Computed values

## Cu2GeP2 in I-42d, no spin
r2SCAN results
calculated band-gap energy: 0.00 eV